Relaxed structures from a DFT study of an adlayer of NO on Al/Cu-terminated η2-CuAl(001) (axes b < c < a)

They can include metastable forms and reference structures, such as a clean host or a free molecule. Learned potentials proposed many of the starting structures, and made any amorphous part.

A slab (Al60Cu55N7O7), relaxed in rev-vdW-DF2 with the first 80 atoms held:
129
Lattice="11.861 0 0 -5.7262 10.3872 0 0 0 27.5" pbc="T T F"
Al 3.222 1.439 6
Cu 5.719 1.651 6.026
Al -0.295 3.516 6
Cu 2.202 3.728 6.026
Al 8.048 5.594 6
Cu -1.315 5.806 6.026
Al 4.531 7.671 6
Cu 7.028 7.883 6.026
Al 1.013 9.749 6
Cu 3.511 9.961 6.026
Al 8.217 1.863 6.053
Al 4.699 3.94 6.053
Al 1.182 6.018 6.053
Al -2.335 8.095 6.053
Al 6.008 10.173 6.053
Cu 1.074 1.818 7.314
Cu 9.417 3.895 7.314
Cu 5.9 5.973 7.314
Cu 2.382 8.05 7.314
Cu -1.135 10.128 7.314
Cu 10.333 1.429 7.399
Cu 6.815 3.507 7.399
Cu 3.298 5.584 7.399
Cu -0.219 7.662 7.399
Cu -3.737 9.739 7.399
Al 5.745 1.694 8.638
Al 2.228 3.772 8.638
Al -1.29 5.849 8.638
Al 7.054 7.926 8.638
Al 3.536 10.004 8.638
Al 2.954 0.985 8.86
Al -0.563 3.063 8.86
Al 7.78 5.14 8.86
Al 4.263 7.217 8.86
Al 0.745 9.295 8.86
Al 0.163 0.276 9.083
Al 8.507 2.353 9.083
Al 4.989 4.431 9.083
Al 1.472 6.508 9.083
Al -2.046 8.586 9.083
Cu 7.436 0.541 10.321
Cu 3.919 2.618 10.321
Cu 0.401 4.696 10.321
Cu -3.116 6.773 10.321
Cu 5.227 8.851 10.321
Cu 4.834 0.152 10.406
Cu 1.317 2.229 10.406
Cu -2.201 4.307 10.406
Cu 6.143 6.384 10.406
Cu 2.625 8.462 10.406
Al 9.552 0.107 11.668
Cu 0.189 0.319 11.694
Al 2.686 0.531 11.72
Al 6.035 2.185 11.668
Cu 8.532 2.397 11.694
Al -0.832 2.608 11.72
Al 2.517 4.262 11.668
Cu 5.015 4.474 11.694
Al 7.512 4.686 11.72
Al -1 6.34 11.668
Cu 1.497 6.551 11.694
Al 3.995 6.763 11.72
Al -4.518 8.417 11.668
Cu -2.02 8.629 11.694
Al 0.477 8.841 11.72
Cu 7.404 0.486 12.982
Cu 3.886 2.564 12.982
Cu 0.369 4.641 12.982
Cu -3.148 6.718 12.982
Cu 5.195 8.796 12.982
Cu 4.802 0.097 13.067
Cu 1.284 2.175 13.067
Cu -2.233 4.252 13.067
Cu 6.111 6.33 13.067
Cu 2.593 8.407 13.067
Al 0.214 0.362 14.305
Al 8.557 2.44 14.305
Al 5.04 4.517 14.305
Al 1.523 6.595 14.305
Al -1.995 8.672 14.305
Al 2.217 3.762 14.55
Al 7.087 7.953 14.521
Al 5.752 1.694 14.56
Al -1.298 5.864 14.56
Al 3.53 10.022 14.559
Al 2.958 0.996 14.74
Al 7.797 5.181 14.718
Al 4.263 7.199 14.674
Al -0.558 3.12 14.797
Al 0.781 9.356 14.803
Cu 4.07 2.978 15.923
Cu 6.697 3.429 15.905
Cu -0.316 7.543 15.924
Cu 5.429 9.12 15.891
Cu 10.355 1.268 15.971
Cu 0.553 5.019 16.022
Cu 3.261 5.421 15.98
Cu -2.953 7.157 16.032
Cu -3.825 9.594 16.031
Cu 7.678 0.962 16.092
Cu 4.295 7.355 17.185
Cu 3.163 1.188 17.28
Cu 8.041 5.29 17.287
Cu -0.653 3.405 17.445
N 1.867 5.357 17.43
Al 5.608 1.645 17.524
Al -1.429 5.819 17.546
Al 6.719 7.421 17.469
Cu 0.892 9.715 17.476
Al 3.516 9.878 17.462
Al 8.805 2.648 17.633
N 6.297 3.413 17.904
N -0.251 7.258 17.977
Al -2.212 9.201 17.974
Al 0.377 0.144 18.135
N 10.471 0.748 18.075
Al 2.556 3.814 18.114
Al 5.135 4.922 18.058
N 2.649 8.377 18.059
N 1.606 1.487 18.302
Al 1.542 6.897 18.287
O 1.091 2.829 18.419
O 7.631 3.683 18.541
O -0.562 8.633 18.465
N -4.613 8.868 18.508
O 10.015 1.972 18.794
O 3.896 4.28 19.085
O -3.37 8.772 19.243
O 2.461 7.871 19.46

A slab (Al60Cu55N7O7), relaxed in rev-vdW-DF2 with the first 80 atoms held:
129
Lattice="11.861 0 0 -5.7262 10.3872 0 0 0 27.5" pbc="T T F"
Al 3.222 1.439 6
Cu 5.719 1.651 6.026
Al -0.295 3.516 6
Cu 2.202 3.728 6.026
Al 8.048 5.594 6
Cu -1.315 5.806 6.026
Al 4.531 7.671 6
Cu 7.028 7.883 6.026
Al 1.013 9.749 6
Cu 3.511 9.961 6.026
Al 8.217 1.863 6.053
Al 4.699 3.94 6.053
Al 1.182 6.018 6.053
Al -2.335 8.095 6.053
Al 6.008 10.173 6.053
Cu 1.074 1.818 7.314
Cu 9.417 3.895 7.314
Cu 5.9 5.973 7.314
Cu 2.382 8.05 7.314
Cu -1.135 10.128 7.314
Cu 10.333 1.429 7.399
Cu 6.815 3.507 7.399
Cu 3.298 5.584 7.399
Cu -0.219 7.662 7.399
Cu -3.737 9.739 7.399
Al 5.745 1.694 8.638
Al 2.228 3.772 8.638
Al -1.29 5.849 8.638
Al 7.054 7.926 8.638
Al 3.536 10.004 8.638
Al 2.954 0.985 8.86
Al -0.563 3.063 8.86
Al 7.78 5.14 8.86
Al 4.263 7.217 8.86
Al 0.745 9.295 8.86
Al 0.163 0.276 9.083
Al 8.507 2.353 9.083
Al 4.989 4.431 9.083
Al 1.472 6.508 9.083
Al -2.046 8.586 9.083
Cu 7.436 0.541 10.321
Cu 3.919 2.618 10.321
Cu 0.401 4.696 10.321
Cu -3.116 6.773 10.321
Cu 5.227 8.851 10.321
Cu 4.834 0.152 10.406
Cu 1.317 2.229 10.406
Cu -2.201 4.307 10.406
Cu 6.143 6.384 10.406
Cu 2.625 8.462 10.406
Al 9.552 0.107 11.668
Cu 0.189 0.319 11.694
Al 2.686 0.531 11.72
Al 6.035 2.185 11.668
Cu 8.532 2.397 11.694
Al -0.832 2.608 11.72
Al 2.517 4.262 11.668
Cu 5.015 4.474 11.694
Al 7.512 4.686 11.72
Al -1 6.34 11.668
Cu 1.497 6.551 11.694
Al 3.995 6.763 11.72
Al -4.518 8.417 11.668
Cu -2.02 8.629 11.694
Al 0.477 8.841 11.72
Cu 7.404 0.486 12.982
Cu 3.886 2.564 12.982
Cu 0.369 4.641 12.982
Cu -3.148 6.718 12.982
Cu 5.195 8.796 12.982
Cu 4.802 0.097 13.067
Cu 1.284 2.175 13.067
Cu -2.233 4.252 13.067
Cu 6.111 6.33 13.067
Cu 2.593 8.407 13.067
Al 0.214 0.362 14.305
Al 8.557 2.44 14.305
Al 5.04 4.517 14.305
Al 1.523 6.595 14.305
Al -1.995 8.672 14.305
Al 5.76 1.741 14.54
Al 7.064 7.948 14.514
Al 2.217 3.737 14.578
Al -1.276 5.882 14.55
Al 3.52 9.973 14.59
Al 2.963 0.994 14.739
Al 7.779 5.132 14.69
Al 4.286 7.208 14.749
Al 0.731 9.3 14.662
Al -0.546 3.125 14.777
Cu 10.295 1.288 15.92
Cu -2.954 7.159 15.946
Cu 7.701 0.96 15.969
Cu 4.085 2.984 15.98
Cu 0.552 5.051 16.024
Cu 3.198 5.42 15.988
Cu -0.343 7.567 16.02
Cu 5.453 9.131 15.985
Cu 6.711 3.37 16.074
Cu -3.801 9.546 16.087
Cu 7.78 5.357 17.141
Cu 0.986 9.47 17.076
Cu 3.126 1.089 17.241
Cu -0.566 3.35 17.337
Cu 4.303 7.317 17.305
Al 5.57 1.298 17.387
Al -1.642 5.595 17.436
N 1.84 5.467 17.475
Al 6.978 7.753 17.517
Al -1.621 9.207 17.467
Al 3.424 9.961 17.508
Al 0.284 0.265 17.782
Al 8.713 3.009 17.788
N 10.398 0.861 18.035
N 5.976 6.143 17.973
N 2.621 8.377 18.039
N -0.587 7.015 18.138
N 6.23 2.882 18.155
Al 2.507 3.932 18.169
N 1.59 1.435 18.264
Al 1.293 6.986 18.281
O 1.142 2.806 18.377
Al 5.271 4.458 18.398
O 10.124 2.175 18.623
O -1.364 8.055 18.808
O 7.429 2.735 18.971
O 6.474 7.087 19.092
O 3.816 4.173 19.238
O 2.216 7.981 19.423

A slab (Al60Cu55N7O7), relaxed in rev-vdW-DF2 with the first 80 atoms held:
129
Lattice="11.861 0 0 -5.7262 10.3872 0 0 0 27.5" pbc="T T F"
Al 3.222 1.439 6
Cu 5.719 1.651 6.026
Al -0.295 3.516 6
Cu 2.202 3.728 6.026
Al 8.048 5.594 6
Cu -1.315 5.806 6.026
Al 4.531 7.671 6
Cu 7.028 7.883 6.026
Al 1.013 9.749 6
Cu 3.511 9.961 6.026
Al 8.217 1.863 6.053
Al 4.699 3.94 6.053
Al 1.182 6.018 6.053
Al -2.335 8.095 6.053
Al 6.008 10.173 6.053
Cu 1.074 1.818 7.314
Cu 9.417 3.895 7.314
Cu 5.9 5.973 7.314
Cu 2.382 8.05 7.314
Cu -1.135 10.128 7.314
Cu 10.333 1.429 7.399
Cu 6.815 3.507 7.399
Cu 3.298 5.584 7.399
Cu -0.219 7.662 7.399
Cu -3.737 9.739 7.399
Al 5.745 1.694 8.638
Al 2.228 3.772 8.638
Al -1.29 5.849 8.638
Al 7.054 7.926 8.638
Al 3.536 10.004 8.638
Al 2.954 0.985 8.86
Al -0.563 3.063 8.86
Al 7.78 5.14 8.86
Al 4.263 7.217 8.86
Al 0.745 9.295 8.86
Al 0.163 0.276 9.083
Al 8.507 2.353 9.083
Al 4.989 4.431 9.083
Al 1.472 6.508 9.083
Al -2.046 8.586 9.083
Cu 7.436 0.541 10.321
Cu 3.919 2.618 10.321
Cu 0.401 4.696 10.321
Cu -3.116 6.773 10.321
Cu 5.227 8.851 10.321
Cu 4.834 0.152 10.406
Cu 1.317 2.229 10.406
Cu -2.201 4.307 10.406
Cu 6.143 6.384 10.406
Cu 2.625 8.462 10.406
Al 9.552 0.107 11.668
Cu 0.189 0.319 11.694
Al 2.686 0.531 11.72
Al 6.035 2.185 11.668
Cu 8.532 2.397 11.694
Al -0.832 2.608 11.72
Al 2.517 4.262 11.668
Cu 5.015 4.474 11.694
Al 7.512 4.686 11.72
Al -1 6.34 11.668
Cu 1.497 6.551 11.694
Al 3.995 6.763 11.72
Al -4.518 8.417 11.668
Cu -2.02 8.629 11.694
Al 0.477 8.841 11.72
Cu 7.404 0.486 12.982
Cu 3.886 2.564 12.982
Cu 0.369 4.641 12.982
Cu -3.148 6.718 12.982
Cu 5.195 8.796 12.982
Cu 4.802 0.097 13.067
Cu 1.284 2.175 13.067
Cu -2.233 4.252 13.067
Cu 6.111 6.33 13.067
Cu 2.593 8.407 13.067
Al 0.214 0.362 14.305
Al 8.557 2.44 14.305
Al 5.04 4.517 14.305
Al 1.523 6.595 14.305
Al -1.995 8.672 14.305
Al 2.208 3.764 14.546
Al -1.318 5.883 14.531
Al 7.101 7.953 14.515
Al 5.755 1.681 14.559
Al 3.515 10.027 14.555
Al 2.967 0.981 14.734
Al -0.578 3.077 14.741
Al 7.804 5.189 14.747
Al 4.277 7.221 14.706
Al 0.782 9.343 14.798
Cu 4.102 3.006 15.92
Cu 6.723 3.396 15.93
Cu 0.536 4.949 15.9
Cu 3.143 5.491 15.937
Cu -0.221 7.463 15.933
Cu 5.425 9.137 15.899
Cu 10.342 1.268 15.961
Cu -2.892 7.172 16.026
Cu -3.809 9.582 16.034
Cu 7.662 0.972 16.095
Cu 3.166 1.213 17.288
Cu 7.976 5.334 17.3
Cu 4.297 7.5 17.284
Al 6.797 7.493 17.42
Al 5.583 1.576 17.533
Cu -0.639 3.453 17.453
Al 2.328 3.623 17.523
Al -1.425 5.771 17.507
Cu 0.902 9.678 17.459
Al 3.484 9.948 17.476
Al 8.733 2.769 17.628
Al 5.393 4.996 17.563
Al -2.127 9.194 17.937
N 6.17 3.329 18.022
N 2.692 5.4 18.005
N -0.162 7.119 17.985
Al 0.355 0.204 18.065
N 10.448 0.813 18.069
N 2.579 8.464 18.086
N 1.559 1.568 18.231
Al 1.635 6.879 18.435
O -0.503 8.54 18.428
N -4.547 8.963 18.436
O 1.044 2.907 18.527
O 4.066 5.747 18.551
O 10.03 2.094 18.706
O 7.502 3.605 18.655
O -3.328 8.851 19.2
O 2.37 8.085 19.517

A slab (Al60Cu55N10O10), relaxed in rev-vdW-DF2 with the first 80 atoms held:
135
Lattice="11.861 0 0 -5.7262 10.3872 0 0 0 27.5" pbc="T T F"
Al 3.222 1.439 6
Cu 5.719 1.651 6.026
Al -0.295 3.516 6
Cu 2.202 3.728 6.026
Al 8.048 5.594 6
Cu -1.315 5.806 6.026
Al 4.531 7.671 6
Cu 7.028 7.883 6.026
Al 1.013 9.749 6
Cu 3.511 9.961 6.026
Al 8.217 1.863 6.053
Al 4.699 3.94 6.053
Al 1.182 6.018 6.053
Al -2.335 8.095 6.053
Al 6.008 10.173 6.053
Cu 1.074 1.818 7.314
Cu 9.417 3.895 7.314
Cu 5.9 5.973 7.314
Cu 2.382 8.05 7.314
Cu -1.135 10.128 7.314
Cu 10.333 1.429 7.399
Cu 6.815 3.507 7.399
Cu 3.298 5.584 7.399
Cu -0.219 7.662 7.399
Cu -3.737 9.739 7.399
Al 5.745 1.694 8.638
Al 2.228 3.772 8.638
Al -1.29 5.849 8.638
Al 7.054 7.926 8.638
Al 3.536 10.004 8.638
Al 2.954 0.985 8.86
Al -0.563 3.063 8.86
Al 7.78 5.14 8.86
Al 4.263 7.217 8.86
Al 0.745 9.295 8.86
Al 0.163 0.276 9.083
Al 8.507 2.353 9.083
Al 4.989 4.431 9.083
Al 1.472 6.508 9.083
Al -2.046 8.586 9.083
Cu 7.436 0.541 10.321
Cu 3.919 2.618 10.321
Cu 0.401 4.696 10.321
Cu -3.116 6.773 10.321
Cu 5.227 8.851 10.321
Cu 4.834 0.152 10.406
Cu 1.317 2.229 10.406
Cu -2.201 4.307 10.406
Cu 6.143 6.384 10.406
Cu 2.625 8.462 10.406
Al 9.552 0.107 11.668
Cu 0.189 0.319 11.694
Al 2.686 0.531 11.72
Al 6.035 2.185 11.668
Cu 8.532 2.397 11.694
Al -0.832 2.608 11.72
Al 2.517 4.262 11.668
Cu 5.015 4.474 11.694
Al 7.512 4.686 11.72
Al -1 6.34 11.668
Cu 1.497 6.551 11.694
Al 3.995 6.763 11.72
Al -4.518 8.417 11.668
Cu -2.02 8.629 11.694
Al 0.477 8.841 11.72
Cu 7.404 0.486 12.982
Cu 3.886 2.564 12.982
Cu 0.369 4.641 12.982
Cu -3.148 6.718 12.982
Cu 5.195 8.796 12.982
Cu 4.802 0.097 13.067
Cu 1.284 2.175 13.067
Cu -2.233 4.252 13.067
Cu 6.111 6.33 13.067
Cu 2.593 8.407 13.067
Al 0.214 0.362 14.305
Al 8.557 2.44 14.305
Al 5.04 4.517 14.305
Al 1.523 6.595 14.305
Al -1.995 8.672 14.305
Al 7.148 8 14.493
Al 5.698 1.651 14.579
Al -1.278 5.851 14.577
Al -0.642 3.138 14.711
Al 0.764 9.316 14.686
Al 3.559 9.936 14.68
Al 2.95 0.965 14.771
Al 2.031 3.714 14.756
Al 7.814 5.221 14.848
Al 4.535 7.153 14.882
Cu 7.593 0.875 15.885
Cu 4.068 2.903 15.864
Cu 6.687 3.326 15.886
Cu 3.204 5.388 15.925
Cu -0.398 7.652 15.896
Cu -2.896 7.21 15.958
Cu 5.458 9.251 16.049
Cu 10.194 1.382 16.057
Cu -3.83 9.601 16.086
Cu 0.566 5.328 16.277
N 4.847 6.363 16.574
Cu 0.44 2.975 16.846
Cu 0.612 9.603 17.234
Cu 3.835 7.798 17.256
Cu 3.345 0.868 17.363
N -0.132 6.765 17.524
N 2.076 5.368 17.583
Cu 8.264 5.841 17.633
N -5.221 9.502 17.555
N 6.642 3.727 17.834
N 1.926 2.128 17.932
Al 8.779 0.204 18.036
N 10.327 1.267 18.138
Al 5.491 5.297 18.069
N 2.437 8.812 18.072
Al 6.371 1.911 18.212
Al 2.817 3.818 18.171
O 8.068 3.982 18.157
N -0.989 10.118 18.243
Al 0.242 0.775 18.271
Al 1.534 6.984 18.263
Al 7.277 8.109 18.546
Al 9.285 2.754 18.667
O -0.116 3.806 18.682
Al -1.358 6.095 18.723
O 6.605 6.512 18.749
O 4.928 1.101 18.877
O 4.295 4.297 18.884
O 7.922 1.503 19.011
N -1.367 4.193 18.986
O 1.484 1.579 19.257
O 2.248 8.111 19.426
Al -1.829 8.85 19.393
O -3.506 8.849 19.655
O -1.174 7.348 19.906

A slab (Al60Cu55N10O10), relaxed in rev-vdW-DF2 with the first 80 atoms held:
135
Lattice="11.861 0 0 -5.7262 10.3872 0 0 0 27.5" pbc="T T F"
Al 3.222 1.439 6
Cu 5.719 1.651 6.026
Al -0.295 3.516 6
Cu 2.202 3.728 6.026
Al 8.048 5.594 6
Cu -1.315 5.806 6.026
Al 4.531 7.671 6
Cu 7.028 7.883 6.026
Al 1.013 9.749 6
Cu 3.511 9.961 6.026
Al 8.217 1.863 6.053
Al 4.699 3.94 6.053
Al 1.182 6.018 6.053
Al -2.335 8.095 6.053
Al 6.008 10.173 6.053
Cu 1.074 1.818 7.314
Cu 9.417 3.895 7.314
Cu 5.9 5.973 7.314
Cu 2.382 8.05 7.314
Cu -1.135 10.128 7.314
Cu 10.333 1.429 7.399
Cu 6.815 3.507 7.399
Cu 3.298 5.584 7.399
Cu -0.219 7.662 7.399
Cu -3.737 9.739 7.399
Al 5.745 1.694 8.638
Al 2.228 3.772 8.638
Al -1.29 5.849 8.638
Al 7.054 7.926 8.638
Al 3.536 10.004 8.638
Al 2.954 0.985 8.86
Al -0.563 3.063 8.86
Al 7.78 5.14 8.86
Al 4.263 7.217 8.86
Al 0.745 9.295 8.86
Al 0.163 0.276 9.083
Al 8.507 2.353 9.083
Al 4.989 4.431 9.083
Al 1.472 6.508 9.083
Al -2.046 8.586 9.083
Cu 7.436 0.541 10.321
Cu 3.919 2.618 10.321
Cu 0.401 4.696 10.321
Cu -3.116 6.773 10.321
Cu 5.227 8.851 10.321
Cu 4.834 0.152 10.406
Cu 1.317 2.229 10.406
Cu -2.201 4.307 10.406
Cu 6.143 6.384 10.406
Cu 2.625 8.462 10.406
Al 9.552 0.107 11.668
Cu 0.189 0.319 11.694
Al 2.686 0.531 11.72
Al 6.035 2.185 11.668
Cu 8.532 2.397 11.694
Al -0.832 2.608 11.72
Al 2.517 4.262 11.668
Cu 5.015 4.474 11.694
Al 7.512 4.686 11.72
Al -1 6.34 11.668
Cu 1.497 6.551 11.694
Al 3.995 6.763 11.72
Al -4.518 8.417 11.668
Cu -2.02 8.629 11.694
Al 0.477 8.841 11.72
Cu 7.404 0.486 12.982
Cu 3.886 2.564 12.982
Cu 0.369 4.641 12.982
Cu -3.148 6.718 12.982
Cu 5.195 8.796 12.982
Cu 4.802 0.097 13.067
Cu 1.284 2.175 13.067
Cu -2.233 4.252 13.067
Cu 6.111 6.33 13.067
Cu 2.593 8.407 13.067
Al 0.214 0.362 14.305
Al 8.557 2.44 14.305
Al 5.04 4.517 14.305
Al 1.523 6.595 14.305
Al -1.995 8.672 14.305
Al 7.054 8.021 14.495
Al 3.562 10.028 14.536
Al 2.22 3.753 14.589
Al 3.036 0.989 14.702
Al 5.817 1.688 14.659
Al -0.572 3.107 14.744
Al 7.899 5.126 14.665
Al -1.246 5.792 14.66
Al 4.188 7.285 14.715
Al 0.804 9.344 14.761
Cu -3.011 7.12 15.853
Cu -0.29 7.54 15.917
Cu -3.795 9.623 15.95
Cu 10.298 1.245 15.953
Cu 4.148 2.944 15.963
Cu 6.664 3.567 15.981
Cu 3.217 5.439 15.971
Cu 6.084 6.172 15.957
Cu 5.441 9.216 16.05
Cu 7.819 0.966 16.154
Cu 1.024 1.883 16.217
Cu 0.684 4.648 16.338
Cu 3.166 1.031 17.221
Cu 0.769 9.72 17.287
Cu 4.2 7.49 17.408
N -0.824 4.438 17.535
N 2.098 5.388 17.604
Al 5.95 1.861 17.656
Al -1.654 6.016 17.74
N 5.781 6.602 17.778
N -0.306 7.293 17.947
N 2.554 8.51 17.916
Al 3.622 10.027 17.865
Al 9.363 2.4 18.048
N 6.763 3.54 18.027
N 1.54 1.679 18.15
Al -2.597 8.854 18.11
O -0.96 3.272 18.207
O -3.007 7.019 18.151
Al 1.498 6.968 18.238
O -0.762 8.679 18.308
O 8.17 3.631 18.353
Al 2.873 4.043 18.526
N 4.451 1.039 18.65
Al 0.542 0.224 18.794
Al 5.859 5.023 18.933
Al 7.149 7.299 18.896
N -4.229 9.108 18.921
O 1.801 2.713 19.039
N 4.902 10.38 19.132
O 9.457 1.001 19.191
O 4.352 4.249 19.29
O 2.404 8.001 19.353
O 4.23 1.215 19.838
O 6.872 5.978 19.99

A slab (Al60Cu55N10O10), relaxed in rev-vdW-DF2 with the first 80 atoms held:
135
Lattice="11.861 0 0 -5.7262 10.3872 0 0 0 27.5" pbc="T T F"
Al 3.222 1.439 6
Cu 5.719 1.651 6.026
Al -0.295 3.516 6
Cu 2.202 3.728 6.026
Al 8.048 5.594 6
Cu -1.315 5.806 6.026
Al 4.531 7.671 6
Cu 7.028 7.883 6.026
Al 1.013 9.749 6
Cu 3.511 9.961 6.026
Al 8.217 1.863 6.053
Al 4.699 3.94 6.053
Al 1.182 6.018 6.053
Al -2.335 8.095 6.053
Al 6.008 10.173 6.053
Cu 1.074 1.818 7.314
Cu 9.417 3.895 7.314
Cu 5.9 5.973 7.314
Cu 2.382 8.05 7.314
Cu -1.135 10.128 7.314
Cu 10.333 1.429 7.399
Cu 6.815 3.507 7.399
Cu 3.298 5.584 7.399
Cu -0.219 7.662 7.399
Cu -3.737 9.739 7.399
Al 5.745 1.694 8.638
Al 2.228 3.772 8.638
Al -1.29 5.849 8.638
Al 7.054 7.926 8.638
Al 3.536 10.004 8.638
Al 2.954 0.985 8.86
Al -0.563 3.063 8.86
Al 7.78 5.14 8.86
Al 4.263 7.217 8.86
Al 0.745 9.295 8.86
Al 0.163 0.276 9.083
Al 8.507 2.353 9.083
Al 4.989 4.431 9.083
Al 1.472 6.508 9.083
Al -2.046 8.586 9.083
Cu 7.436 0.541 10.321
Cu 3.919 2.618 10.321
Cu 0.401 4.696 10.321
Cu -3.116 6.773 10.321
Cu 5.227 8.851 10.321
Cu 4.834 0.152 10.406
Cu 1.317 2.229 10.406
Cu -2.201 4.307 10.406
Cu 6.143 6.384 10.406
Cu 2.625 8.462 10.406
Al 9.552 0.107 11.668
Cu 0.189 0.319 11.694
Al 2.686 0.531 11.72
Al 6.035 2.185 11.668
Cu 8.532 2.397 11.694
Al -0.832 2.608 11.72
Al 2.517 4.262 11.668
Cu 5.015 4.474 11.694
Al 7.512 4.686 11.72
Al -1 6.34 11.668
Cu 1.497 6.551 11.694
Al 3.995 6.763 11.72
Al -4.518 8.417 11.668
Cu -2.02 8.629 11.694
Al 0.477 8.841 11.72
Cu 7.404 0.486 12.982
Cu 3.886 2.564 12.982
Cu 0.369 4.641 12.982
Cu -3.148 6.718 12.982
Cu 5.195 8.796 12.982
Cu 4.802 0.097 13.067
Cu 1.284 2.175 13.067
Cu -2.233 4.252 13.067
Cu 6.111 6.33 13.067
Cu 2.593 8.407 13.067
Al 0.214 0.362 14.305
Al 8.557 2.44 14.305
Al 5.04 4.517 14.305
Al 1.523 6.595 14.305
Al -1.995 8.672 14.305
Al 2.265 3.853 14.503
Al 5.664 1.638 14.588
Al 7.711 5.209 14.644
Al -1.187 5.84 14.581
Al 7.139 8.048 14.556
Al 2.965 0.948 14.706
Al 0.766 9.268 14.73
Al 3.631 9.953 14.724
Al -0.45 3.127 14.883
Al 4.502 7.242 14.869
Cu 7.614 0.872 15.809
Cu 6.662 3.329 15.778
Cu 4.004 2.869 15.942
Cu -2.907 6.922 15.874
Cu 3.217 5.462 15.96
Cu 9.508 4.222 16.108
Cu -0.303 7.508 16.082
Cu 10.071 1.493 16.19
Cu 0.756 5.121 16.154
Cu -4.049 9.97 16.234
Cu 5.467 9.301 16.292
Cu 1.529 2.233 16.372
N 4.791 6.526 16.572
O -3.024 8.436 17.156
Cu 0.726 9.667 17.23
Cu 3.748 7.913 17.311
N 6.831 4.086 17.53
Cu -0.334 3.573 17.641
N 2.003 5.528 17.721
O 8.245 4.255 17.751
Al 5.673 5.536 17.903
N 6.585 9.553 17.933
N -0.423 7.406 18.119
Al 8.442 0.511 18.204
Al 2.818 3.961 18.177
N 2.46 8.998 18.162
N -0.722 10.38 18.196
N 1.363 2.736 18.325
Al -1.668 8.788 18.3
O 4.717 1.324 18.37
N 10.066 1.425 18.374
Al 5.935 2.665 18.383
Al 1.355 7.081 18.398
Al -0.085 0.771 18.518
Al -4.303 8.033 18.485
O 4.579 4.051 18.609
Al 9.119 3.024 18.778
O 6.602 6.654 18.816
O 7.556 1.954 19.004
N -1.511 4.456 19.009
Al -1.567 6.326 19.166
O 1.189 1.738 19.319
O 2.2 8.253 19.441
O -2.695 7.74 19.475
O -0.82 5.081 20.202

A slab (Al60Cu55N10O10), relaxed in rev-vdW-DF2 with the first 80 atoms held:
135
Lattice="11.861 0 0 -5.7262 10.3872 0 0 0 27.5" pbc="T T F"
Al 3.222 1.439 6
Cu 5.719 1.651 6.026
Al -0.295 3.516 6
Cu 2.202 3.728 6.026
Al 8.048 5.594 6
Cu -1.315 5.806 6.026
Al 4.531 7.671 6
Cu 7.028 7.883 6.026
Al 1.013 9.749 6
Cu 3.511 9.961 6.026
Al 8.217 1.863 6.053
Al 4.699 3.94 6.053
Al 1.182 6.018 6.053
Al -2.335 8.095 6.053
Al 6.008 10.173 6.053
Cu 1.074 1.818 7.314
Cu 9.417 3.895 7.314
Cu 5.9 5.973 7.314
Cu 2.382 8.05 7.314
Cu -1.135 10.128 7.314
Cu 10.333 1.429 7.399
Cu 6.815 3.507 7.399
Cu 3.298 5.584 7.399
Cu -0.219 7.662 7.399
Cu -3.737 9.739 7.399
Al 5.745 1.694 8.638
Al 2.228 3.772 8.638
Al -1.29 5.849 8.638
Al 7.054 7.926 8.638
Al 3.536 10.004 8.638
Al 2.954 0.985 8.86
Al -0.563 3.063 8.86
Al 7.78 5.14 8.86
Al 4.263 7.217 8.86
Al 0.745 9.295 8.86
Al 0.163 0.276 9.083
Al 8.507 2.353 9.083
Al 4.989 4.431 9.083
Al 1.472 6.508 9.083
Al -2.046 8.586 9.083
Cu 7.436 0.541 10.321
Cu 3.919 2.618 10.321
Cu 0.401 4.696 10.321
Cu -3.116 6.773 10.321
Cu 5.227 8.851 10.321
Cu 4.834 0.152 10.406
Cu 1.317 2.229 10.406
Cu -2.201 4.307 10.406
Cu 6.143 6.384 10.406
Cu 2.625 8.462 10.406
Al 9.552 0.107 11.668
Cu 0.189 0.319 11.694
Al 2.686 0.531 11.72
Al 6.035 2.185 11.668
Cu 8.532 2.397 11.694
Al -0.832 2.608 11.72
Al 2.517 4.262 11.668
Cu 5.015 4.474 11.694
Al 7.512 4.686 11.72
Al -1 6.34 11.668
Cu 1.497 6.551 11.694
Al 3.995 6.763 11.72
Al -4.518 8.417 11.668
Cu -2.02 8.629 11.694
Al 0.477 8.841 11.72
Cu 7.404 0.486 12.982
Cu 3.886 2.564 12.982
Cu 0.369 4.641 12.982
Cu -3.148 6.718 12.982
Cu 5.195 8.796 12.982
Cu 4.802 0.097 13.067
Cu 1.284 2.175 13.067
Cu -2.233 4.252 13.067
Cu 6.111 6.33 13.067
Cu 2.593 8.407 13.067
Al 0.214 0.362 14.305
Al 8.557 2.44 14.305
Al 5.04 4.517 14.305
Al 1.523 6.595 14.305
Al -1.995 8.672 14.305
Al 5.718 1.74 14.594
Al -1.319 5.917 14.573
Al 3.639 9.943 14.618
Al 2.887 0.97 14.666
Al 7.722 5.2 14.66
Al 4.416 7.121 14.656
Al 6.943 7.982 14.738
Al 0.736 9.279 14.703
Al -0.606 3.196 14.841
Al 2.258 3.597 14.831
Cu 7.603 0.774 15.793
Cu 10.06 1.36 15.952
Cu 6.918 3.286 16.01
Cu 3.2 5.533 15.963
Cu -0.324 7.562 16.022
N 5.629 7.75 16.105
Cu -3.595 9.544 16.072
N 2.734 2.242 16.176
Cu 4.53 3.279 16.246
Cu 0.551 5.06 16.24
Cu -2.931 7.026 16.151
Cu 9.343 4.508 16.263
Cu 5.711 9.818 16.447
Cu 0.675 1.653 16.53
N -1.034 3.067 16.707
Cu 3.82 8.062 16.742
Cu 3.936 0.858 16.938
Cu 0.92 9.331 17.347
N 2.167 4.859 17.488
N -3.564 8.229 17.545
N 0.002 6.542 17.61
Al 6.476 7.759 17.911
Al 2.581 3.126 17.994
N 2.672 8.81 18.046
N -0.76 10.06 17.957
Al 7.274 1.502 18.146
N 7.124 3.382 18.076
Al 1.758 6.519 18.107
O 8.437 4.021 18.166
Al 9.989 3.096 18.418
Al 5.672 4.531 18.357
Al 4.044 10.119 18.41
O 4.3 3.441 18.455
O 5.954 6.202 18.544
O 1.354 1.967 18.596
N 5.797 9.572 18.582
O 9.109 1.403 18.742
O 5.858 0.54 18.812
Al -2.255 8.836 18.874
Al 1.162 0.252 18.97
Al -1.131 6.01 18.964
O 2.524 7.753 19.117
O -1.131 4.338 19.37
O -1.721 7.41 19.705
O -3.207 9.995 19.741
